GGA-PBEsol run on chalcopyrite As2BeSn, uniaxial [110] strain of -0.5% finished: cell length a = 5.566 angstrom, c = 11.27 angstrom, density ρ = 5.279 g/cc, nearest-neighbor distance averaged over all atoms = 2.342 angstrom, distance from arsenic to the closest atom in its first coordination shell = 2.252 angstrom, maximum distance from As to its first-shell neighbors = 2.256 angstrom
PBE+D3(BJ) run on Ga3InSe4 (#156), biaxially strained by -1% in the (0001) plane finished: cell length a = 3.798 angstrom, c = 16.17 angstrom, density ρ = 5.260 g/cc, nearest-neighbor distance averaged over all atoms = 2.510 angstrom, distance from gallium to the closest atom in its first coordination shell = 2.452 angstrom, maximum distance from Ga to its first-shell neighbors = 2.611 angstrom
GGA-PBEsol run on C5Si4Sn (#44) finished: cell length a = 3.166 angstrom, unit cell dimension b = 15.91 angstrom, c = 4.487 angstrom, density ρ = 4.278 g/cc, nearest-neighbor distance averaged over all atoms = 1.905 angstrom, distance from tin to the closest atom in its first coordination shell = 2.108 angstrom
GGA-PBE run on delta-NV finished: cell length a = 4.118 angstrom, density ρ = 6.178 g/cc, nearest-neighbor distance averaged over all atoms = 2.059 angstrom, shortest V nearest-neighbor distance = 2.059 angstrom [expt.: a = 4.14 Å (cF8), density 6.1 g/cm³ (given as specific gravity)]
r²SCAN run on Ti4IrNi3Si4 (Pm) finished: cell length a = 6.179 angstrom, unit cell dimension b = 3.674 angstrom, c = 7.060 angstrom, density ρ = 6.963 g/cc, nearest-neighbor distance averaged over all atoms = 2.405 angstrom, lattice angle β of the conventional cell = 90.14 deg
GGA-PBE run on C8GeSi7 (#160) finished: cell length a = 3.115 angstrom, c = 61.14 angstrom, density ρ = 3.542 g/cc, nearest-neighbor distance averaged over all atoms = 1.900 angstrom, distance from germanium to the closest atom in its first coordination shell = 1.935 angstrom, maximum distance from Ge to its first-shell neighbors = 2.003 angstrom
GGA-PBE run on BGaP2 (#115), Pmm2 site ordering, fraction of unlike pairs = 67% finished: cell length a = 3.503 angstrom, c = 10.37 angstrom, density ρ = 3.719 g/cc, nearest-neighbor distance averaged over all atoms = 2.122 angstrom
GGA-PBE run on Al3Ga2InSb6 (#157) finished: cell length a = 7.665 angstrom, c = 7.281 angstrom, density ρ = 4.777 g/cc, nearest-neighbor distance averaged over all atoms = 2.700 angstrom, distance from indium to the closest atom in its first coordination shell = 2.840 angstrom, maximum distance from In to its first-shell neighbors = 2.852 angstrom